first intermediate in the aqueous cleavage of the B-O bond of B(OH)2-OSi(OH)3 (a cluster model of borosilicate glass) by water (helped by ethylenediamine), 3 further explicit waters, etchant at 1 mol/L, associative path; at this point: adduct by ωB97M-V/SMD//B3LYP-D4 -> B-O WBO (bond to leaving group) 0.84, IAO net charge q(B) of the central atom 0.89 e, charge of the departing O atom in the intrinsic atomic orbital basis -0.90 e